Calculations on GaCl3 adsorbed on the hydroxylated (0001) surface of α-Al2O3, with 15.3 bridging OH groups per nm² (coverage 0.73 × 10¹⁴ cm⁻², molecular state) with r2SCAN+rVV10 yield a shortest adsorbate–surface Ga–O distance of 1.91 Å, a shortest O-H···Cl hydrogen bond length, from surface H to acceptor Cl of 2.20 Å and a maximum change in Ga–Cl bond length upon adsorption of 0.086 Å.

With scalar-relativistic MP2, we obtain for the isolated neutral H–Ca diatomic system (lowest-energy electronic solution found, vs. two non-interacting atoms) (remark: not checked against measurements) a pair interaction energy at an interatomic distance of 0.6 Å of 43.19 eV, a pair interaction energy at an interatomic distance of 0.7 Å of 27.33 eV, a pair interaction energy at an interatomic distance of 0.9 Å of 12.23 eV, a pair interaction energy at an interatomic distance of 1 Å of 8.268 eV, a pair interaction energy at an interatomic distance of 1.1 Å of 5.423 eV and a pair interaction energy at an interatomic distance of 1.2 Å of 3.316 eV.

Calculations on the Σ9 (111)/(-1-15)[1-10] asymmetric tilt grain boundary in fluorite CoSi2 with r2SCAN + Landauer transport (remark: this method missed its lab check on pure metals' clean boundaries) yield a Sharvin-corrected specific resistance of 1.72 fΩ m², a mean electron reflection probability for incidence from the (111) grain of 59.0 %, a mean electron reflection probability for incidence from the (-1-15) grain of 57.5 % and an areal Landauer conductance of 0.3380 ×10¹⁵ S/m².

With PBEsol + Landauer transport, we obtain for an interlayer of fluorine (8.1 atoms/nm²) sandwiched between two (111) surfaces of L1_2-ordered Al3Sc (written from bottom to top, close-packed rows parallel, upper lead a twin of the lower) (remark: the same calculation in r2SCAN missed its lab check on sharp joins of pure metals; an idealized interface; a lower structure may exist) a Sharvin-corrected specific resistance of 2.60 fΩ m², an electron reflection coefficient R (mean) of 58.4 % and an areal Landauer conductance of 0.2249 ×10¹⁵ S/m².

With r2SCAN-D4/SMD//B3LYP-D4, we obtain for the aqueous cleavage of the Si-N bond of Si(NH2)3-NHSiF3 (a cluster model of silicon nitride) by HF with H3O⁺ (3 further explicit waters, etchant at 1 mol/L, its parts already together, associative path) (remark: this method missed its lab check; the change with temperature is unreliable; probably overstates the barrier, as another protonated group would leave first; ωB97M-V's Si-N barriers are far below those from measured etch rates) a log10 of the per-bond transition state theory rate in s⁻¹ at 80 °C with 1 M preformed etchant complex of 1.5.

With r2SCAN + T-matrix and Boltzmann transport, we obtain for Fe incorporated on the Zn sublattice in IGZO [#160] (ordered approximant, q = +2 defect with 4 unpaired e⁻, 1E20 defects/cc, free-carrier scattering not included) (remark: this method missed its lab check on dopants that give free carriers; the defect's scattering is probably a little low; leaves out scattering by the defect's spin or reorientation; the real, disordered material conducts heat much less well) a 300 K lattice thermal conductivity k⊥c of 22.6 W/mK and a κph(300 K) along c of 17.5 W/mK.

Calculations on an As dangling bond (backed by two Ga and one In) with added F near the interface of Al2O3 on In0.5Ga0.5As(110) (0.6 Å into the In0.5Ga0.5As from interface 1, the upper (110) face of In0.5Ga0.5As against Al2O3) with HISS (remark: one site in one model; the defect moves or rebonds away from this site; the site was built around H, so may be tight; a lower structure may be missing; the passivant doesn't stay bonded at the defect; not checked against measurements) yield an E_bind of F (isolated-atom reference, positive = stable against loss of the atom), same charge 0 with and without the atom of 4.58 eV, an E_bind of F (isolated-atom reference, positive = stable against loss of the atom), same charge -1 with and without the atom of 4.60 eV, a F binding energy Eb (free-atom reference, EF at the In0.5Ga0.5As VBM, positive = bound) of 4.58 eV, a F removal energy referenced to the free atom at EF = (Ec + Ev)/2 of In0.5Ga0.5As (positive if bound) of 4.91 eV and a binding energy relative to an isolated F atom with the Fermi level at the conduction band minimum of In0.5Ga0.5As (positive = bound) of 5.33 eV.

Calculations on F on O's site in amorphous In-Ga-Zn oxide (In:Ga:Zn = 1:3:6) (at an O site originally bonded to Ga at 1.82 Å, Zn at 1.87 Å, Zn at 1.94 Å) with HSE06 (relaxed in HSE06) (remark: a learned potential made the glass; not checked against measurements; one site in one model) yield an energy change on filling the oxygen vacancy from ½F2 (charge 0 before and +1 after, Fermi level at the conduction band edge, negative if favourable) of -3.50 eV and an energy change on filling the oxygen vacancy from ½F2 (charge +2 before and +1 after, Fermi level at the conduction band edge, negative if favourable) of -4.77 eV.

Calculations on α-cristobalite SiO2(101) (4.9 single silanols per nm²) with adsorbed HO2 (coverage 0.61 × 10¹⁴ cm⁻², molecular state) with ωB97M-V//r2SCAN+rVV10 (remark: the same calculation in r2SCAN+rVV10 missed its lab check) yield an adsorption energy (negative if bound) of -0.67 eV.

Calculations on the aqueous cleavage of the Si-N bond of Si(NH2)-NH at a corner of the cage Si4(NH)6, whose other corners bear H (a cluster model of silicon nitride) by acid hydrolysis with H3O⁺ (3 extra explicit H2O, [etchant] = 1 M, associative pathway) with r2SCAN-D4/SMD//B3LYP-D4 (remark: this method missed its lab check; ωB97M-V's Si-N barriers are far below those from measured etch rates) yield an activation free energy at 25 °C (largest rise from the reactants or any earlier minimum) of 16.6 kJ mol⁻¹ and a log10 of the Eyring rate constant per bond (s⁻¹) at 25 °C and 1 M etchant of 9.9.

Calculations on a freestanding (100)-oriented HfO2 thin film 6 cation layers thick, cut from the ferroelectric orthorhombic Pca2_1 phase (polar axis c, 1×2 cell, bare, doped with 1 Al for Hf and 1 interstitial H per 51 Å² cell, dopants in the second cation layer) with PBEsol on r2SCAN+rVV10 geometries (remark: not checked against measurements; includes a lasting rearrangement of the host) yield an E_sol (from α-Al2O3 and H2O, releasing m-HfO2) of -0.435 eV per Al and a change in vacuum-level offset upon doping (face nearer the dopants minus far face) of 0.19 eV.

Calculations on a shorted capacitor of polar (Pca21) Hf0.5Zr0.5O2 (001) between Mo(110) electrodes (8 cation planes thick, ordered alloy, bcc Mo strained to fit the film, abrupt single-domain model, polarization counted from cubic fluorite, with 1/2 O removed and 1/2 N added for each outermost cation at its top interface, polarized away from the top interface) with LDA on r2SCAN+rVV10 geometries (remark: the same calculation in HSE06 missed its lab check) yield an electron Schottky barrier height with polarization pointing away from the interface of 1.23 eV, a Schottky barrier for electrons ΦBn (P toward the contact) of 1.15 eV, a hole injection barrier at the electrode from which the polarization points away of 2.76 eV and a Schottky barrier for holes ΦBp (P toward the contact) of 2.84 eV.